DFT results

| formula | symmetry | case | functional | remark | result |
|---|---|---|---|---|---|
| Co2PtTe6 | P-31m | (11-20) surface, 13.4 Å film | EV93 | - | near-Fermi-level density of states (DOS, window half-width ≈ 0.2 eV) 0.691 states/eV per atom |
| orthorhombic TiNbMoCo | No. 44 | (100) slab, 9.6 Å thick film | r2SCAN | - | near-Fermi-level density of states (DOS, window half-width ≈ 0.2 eV) 1.090 states/eV per atom |
| tetragonal BaPt<sub>2</sub>Al<sub>2</sub> | No. 129 | (100) slab, 4.4 Å thick film | PBEsol+SOC | - | near-Fermi-level density of states (DOS, window half-width ≈ 0.2 eV) 0.420 states/eV per atom |
| monoclinic AgZn<sub>4</sub> | No. 12 | (001) slab, 11.6 Å thick film | r2SCAN | - | near-Fermi-level density of states (DOS, window half-width ≈ 0.2 eV) 0.251 states/eV per atom |
| trigonal Y<sub>3</sub>AsS<sub>2</sub> | No. 164 | (11-20) slab, 7.9 Å thick film | HSE06 | - | near-Fermi-level density of states (DOS, window half-width ≈ 0.2 eV) 0.427 states/eV per atom |
| tetragonal BaAl<sub>2</sub>Ge<sub>2</sub> | No. 139 | (101) slab, 4.0 Å thick film | LDA | - | near-Fermi-level density of states (DOS, window half-width ≈ 0.2 eV) 0.220 states/eV per atom |
| monoclinic Ca<sub>2</sub>Zn<sub>3</sub>In | No. 8 | (010) slab, 4.5 Å thick film | optPBE-vdW | - | near-Fermi-level density of states (DOS, window half-width ≈ 0.2 eV) 0.738 states/eV per atom |
| hexagonal TaSn<sub>2</sub> | No. 180 | (11-20) slab, 11.6 Å thick film | OFR2 | - | near-Fermi-level density of states (DOS, window half-width ≈ 0.2 eV) 0.586 states/eV per atom |
| tetragonal Ir<sub>4</sub>Zn<sub>5</sub> | No. 139 | (110) slab, 22.5 Å thick film | r2SCAN | - | near-Fermi-level density of states (DOS, window half-width ≈ 0.2 eV) 0.662 states/eV per atom |
| orthorhombic Sr<sub>3</sub>PdP<sub>4</sub> | No. 71 | (100) slab, 11.5 Å thick film | HSE06 | - | near-Fermi-level density of states (DOS, window half-width ≈ 0.2 eV) 0.434 states/eV per atom |
| monoclinic NbCrTe<sub>5</sub> | No. 11 | (001) slab, 20.1 Å thick film | HSE06 | - | near-Fermi-level density of states (DOS, window half-width ≈ 0.2 eV) 0.179 states/eV per atom; spin polarisation near the Fermi level 23.89 %; largest local magnetic moment (spin contribution) 3.269 μ_B |
| Hf2InC | R3m | (11-20) surface, 6.6 Å film | r2SCAN+SOC | - | near-Fermi-level density of states (DOS, window half-width ≈ 0.2 eV) 0.722 states/eV per atom |
| orthorhombic RbKPt<sub>2</sub>O<sub>4</sub> | No. 38 | (010) slab, 9.5 Å thick film | r2SCAN | - | near-Fermi-level density of states (DOS, window half-width ≈ 0.2 eV) 0.526 states/eV per atom |
| orthorhombic ordered Hf<sub>0.5</sub>Zr<sub>1.5</sub>N | No. 38 | (010) slab, 7.6 Å thick film | r2SCAN | - | near-Fermi-level density of states (DOS, window half-width ≈ 0.2 eV) 0.588 states/eV per atom |
| Ag3GaAl2 | Pmmn | (010) surface, 17.5 Å film | PBEsol | doubtful | near-Fermi-level density of states (DOS, window half-width ≈ 0.2 eV) 0.245 states/eV per atom |
| Nb8Pt | - | (110) film, about 14 Å thick, with Mo for the outermost Nb | HSE06 | - | near-Fermi-level density of states (DOS, window half-width ≈ 0.2 eV) 0.749 states/eV per atom |